DFT results

According to r2SCAN, Ga2AlN3 (I-4m2) (at 10 GPa) (remark: without LO-TO splitting) has a highest-frequency Γ mode without LO–TO splitting of 795 1/cm.
According to HSE06, gamma-molybdenum monocarbide (P-6m2) (ε_biax = +1% in the (10-10) plane) has a lowest zone-center optical phonon frequency (negative if imaginary) of 504.2 1/cm.
According to PET-OMat-S (machine-learned potential), Ca1 Cu2 Ga4 Y1 (Amm2) has a V/N of 18.3 Å3/atom.
At the r²SCAN+D3(BJ) level, VN2S6 (R3) (+2.25% biaxial strain in the (0001) plane, other dimensions held) shows an electronic density of states near the Fermi level (within about 0.2 eV) of 0.370 states/eV per atom, an energy difference ΔE with respect to the unstrained lattice of 8.281 meV/atom and an average in-plane stress (tensile positive) of 3.347 GPa.